Calculated properties

GaAlO<sub>3</sub> (#8), (001) in-plane biaxial strain of +2.25%; DFT (PBEsol); average electron effective mass 0.30 m0